Calculated properties

4-formula-unit SrTiO3 perovskite supercell with 1 Zr substituted for Ti, (110) film, 0% biaxial strain, space group P1, pseudocubic axes with a ≤ b, single domain, T = 0 K, constant strain by r2SCAN+rVV10 with PBEsol's Born charges and ε∞ (remark: this method missed its lab check; for one orientation of the dopants; the cell is polar, so this may be a frozen ferroelectric's response; omits the quantum motion that keeps real SrTiO3 non-polar) -> smallest eigenvalue of the static dielectric tensor 53.7, intermediate principal component of the diagonalized static dielectric tensor 81.9, largest principal static dielectric constant 107